According to r²SCAN, wurtz-stannite Ag2ZnSiS4 (biaxially strained by -1% in the (001) plane) has a minimum optical phonon frequency ω_min at the Γ point (imaginary modes negative) of 35.12 cm⁻¹, a mean clamped-ion dielectric constant of 5.857 and a directionally averaged long-wavelength refractive index of 2.420.